Computed values

We ran r²SCAN+rVV10//rev-vdW-DF2 on the reaction CF3C(O)2CHC(CF3)O* → hfac* + O* on Cu(111) (hfac: hexafluoroacetylacetonate) (remark: not checked against measurements) and found that its reaction energy (each species adsorbed separately) is 0.22 eV. We ran HSE06-D3(BJ)//r²SCAN+rVV10 on the reaction [C6H5S]* + Hf(NMe2)4 → NMe2* + [C6H5S]Hf(NMe2)3 (Hf(NMe2)4 = tetrakis(dimethylamido)hafnium) at a full inhibitor layer of benzenethiol (bound by PhSH + OH* → C6H5S* + H2O; 4.2 per nm²), less one molecule per cell, on a-HfO2 with an OH site density of 6.7 sites/nm² (supercell area of 1.19 nm²) (remark: not checked against measurements; one patch of a glass that a learned potential made; the separated products may be too high) and found that its reaction energy (from the separated reactants to the separated products) is 0.09 eV. We ran r²SCAN+rVV10//rev-vdW-DF2 on the reaction cyclo[CCH2CH2CCHCH2CH2CH]* → cyclo[CCCH2CH2CCHCH2CH2]* + H* on Ir(211) (remark: not checked against measurements) and found that its reaction energy (each species adsorbed separately) is -1.05 eV. When the H-transfer step from adsorbed CHCHCHCHC to the Co(0001) surface, CHCHCHCHC* → CCHCHCHC* + H* is calculated with r²SCAN+rVV10//rev-vdW-DF2 (remark: not checked against measurements), the reaction energy (each species adsorbed separately) is -0.30 eV. When the reaction O-H* + Hf(OiPr)4 → O-Hf(OiPr)3* + iPrOH (Hf(OiPr)4 = tetraisopropoxohafnium) at a full inhibitor layer of acetic acid (bound by AcOH + OH* → C2H3O2* + H2O; 3.4 per nm²) on amorphous SiO2 with 4.1 OH per nm² (1.45 nm² cell) is calculated with rev-vdW-DF2//r²SCAN+rVV10 (remark: not checked against measurements; one patch of a glass that a learned potential made; the slab has a lower form), the reaction energy (from the separated reactants to the adsorbed products) is -0.82 eV. When the reaction Ni(EtCp)* + H* → Ni* + EtCpH* on Al/Ni-terminated NiAl(110) (EtCpH: 1-ethylcyclopentadiene) is calculated with RPBE//rev-vdW-DF2 (remark: this method puts whole depositions too far uphill), the reaction energy (each species adsorbed separately) is 1.71 eV. When the reaction Sc(acac)* + H* → Sc* + Hacac* on Sc/Si-terminated ScSi(010) (axes c < a < b) (Hacac: acetylacetone (enol), acac: acetylacetonate) is calculated with RPBE//rev-vdW-DF2 (remark: this method puts whole depositions too far uphill; the program warned about an electronic state), the reaction energy (each species adsorbed separately) is 3.29 eV. When the reaction MoHCp2* → MoH(Cp)* + (Cp)* on Mo/N-terminated β-Mo2N(001) is calculated with optB88-vdW//rev-vdW-DF2 (remark: this method puts whole depositions too far uphill), the reaction energy (each species adsorbed separately) is -0.45 eV. We ran optB88-vdW//rev-vdW-DF2 on the reaction CCCC* → 2 C2* on Ru(0001) (remark: not checked against measurements) and found that its reaction energy (each species adsorbed separately) is -0.18 eV. We ran r²SCAN+rVV10 on the reaction N-H* + Ru(EtCp)(dmpd) → N-Ru(EtCp)* + Hdmpd (Ru(EtCp)(dmpd) = (2,4-dimethylpentadienyl)(ethylcyclopentadienyl)ruthenium) at a full inhibitor layer of acetic acid (bound by AcOH + NH2* → C2H3O2* + NH3; 4.3 per nm²) on a-Si3N4 with 4.3 NH2/nm² and 4.3 NH/nm² (supercell area of 1.16 nm²) (remark: not checked against measurements; its edge-sharing tetrahedra may be unusually reactive; one patch of a glass that a learned potential made; the slab has a lower form) and found that its reaction energy (from the separated reactants to the adsorbed products) is 0.46 eV and its reaction energy (from the separated reactants to the separated products) is 1.58 eV. We ran optB88-vdW//rev-vdW-DF2 on the reaction Rh(MeCp)(chd)* + O* → Rh(chd)* + cyclo[C(CH3)(O)CHCHCHCH]* on Rh(111) (chd: 1,3-cyclohexadiene) (remark: this method puts whole depositions too far uphill) and found that its reaction energy (each species adsorbed separately) is -1.19 eV. We ran rev-vdW-DF2 on BHN(CH3)2(a) → N(CH3)2(a) + BH(a) on the tungsten (110) surface (remark: not checked against measurements) and found that its reaction energy (each species adsorbed separately) is 0.34 eV. When Mo(OH)Cl4* + H* → MoCl4* + H2O* on Si-terminated Mo3Si(110) is calculated with optB88-vdW//rev-vdW-DF2 (remark: this method puts whole depositions too far uphill), the reaction energy (each species adsorbed separately) is 0.09 eV. We ran optB88-vdW//rev-vdW-DF2 on the surface dissociation step CH3CCHCCH2* + * → CH2CCHCCH2* + H* on Al/Rh-terminated RhAl(110) (remark: not checked against measurements) and found that its reaction energy (each species adsorbed separately) is -0.05 eV. When the reaction MoCl5 → MoCl4* + Cl* at a full inhibitor layer of pentanenitrile (bound by BuCN → C5H8N* + ½ H2; 2.6 per nm²) on bare (110) face of molybdenum (supercell area of 1.54 nm²) is calculated with optB88-vdW//r²SCAN+rVV10 (remark: not checked against measurements; other bonds change too), the reaction energy (from the separated reactants to the adsorbed products) is -2.01 eV. We ran optB88-vdW//rev-vdW-DF2 on HN(CH3)2(ads) → N(CH3)2(ads) + H(ads) on Si-terminated PtSi(011) (axes b < a < c) (remark: not checked against measurements) and found that its reaction energy (each species adsorbed separately) is -0.43 eV. We ran HSE06-D3(BJ)//r²SCAN+rVV10 on the reaction O-H* + MoO2Cl2 → O-MoO2Cl* + HCl at a full inhibitor layer of pivalic acid (bound by tBuCOOH + OH* → C5H9O2* + H2O; 3.6 per nm²) on a-Al2O3 with an OH site density of 7.2 sites/nm² (supercell area of 1.11 nm²) (remark: not checked against measurements; one patch of a glass that a learned potential made; other bonds change too; the slab has a lower form) and found that its reaction energy (from the separated reactants to the separated products) is 2.21 eV. We ran r²SCAN+rVV10//rev-vdW-DF2 on the reaction Hf(MeCp)(NH2)* → Hf(MeCp)(NH)* + H* on Hf/N-terminated HfN(100) (remark: this method puts whole depositions too far uphill; the program warned about an electronic state) and found that its reaction energy (each species adsorbed separately) is -0.43 eV. When H2O* + Cl* → HCl* + OH* on Al-terminated Al3Ta(110) is calculated with optB88-vdW//rev-vdW-DF2 (remark: not checked against measurements), the reaction energy (each species adsorbed separately) is 0.40 eV. When the etch step (*Si)2SiH2 + H(g) → (*Si)SiH3 + *Si• (H• breaking the Si-Si back bond; once the site has reacted with 1 H2) on Si(100)-(2×1) slab fully H-capped at the dimers, one H per dimer atom (cell area 1.18 nm²) is calculated with rev-vdW-DF2//r²SCAN+rVV10 (remark: not checked against measurements), the reaction energy (from the separated reactants to the product) is -1.15 eV. When the reaction Mo(N(CH3)2)2* → Mo(N(CH3)2)* + N(CH3)2* on Si-terminated hexagonal MoSi2(10-11) is calculated with rev-vdW-DF2 (remark: this method puts whole depositions too far uphill), the reaction energy (each species adsorbed separately) is -0.24 eV. When cleavage of oxygen from surface-bound CH3O, with CH3 and O both staying adsorbed, on RuAl(100) terminated by aluminum is calculated with optB88-vdW//rev-vdW-DF2 (remark: not checked against measurements), the reaction energy (each species adsorbed separately) is -0.78 eV. When the reaction MoCl5 → MoCl4* + Cl* on wz-CoO(0001) with 5.7 bridging OH nm⁻², as a model of the native oxide on cobalt (supercell area of 1.40 nm²) is calculated with HSE06-D3(BJ)//r²SCAN+rVV10 (remark: not checked against measurements; its electronic state is in doubt; other bonds change too), the reaction energy (from the separated reactants to the adsorbed products, with the surface annealed) is -3.93 eV. When the reaction O-H* + MoO2Cl2 → O-MoO2Cl* + HCl on a-Ta2O5 with an OH site density of 4.7 sites/nm² (supercell area of 1.27 nm²) is calculated with r²SCAN+rVV10 (remark: not checked against measurements; one patch of a glass that a learned potential made; other bonds change too; the slab has a lower form), the reaction energy (from the separated reactants to the adsorbed products) is -1.27 eV, the reaction energy (from the separated reactants to the separated products) is -0.87 eV and the desorption energy of the gaseous product is 0.40 eV.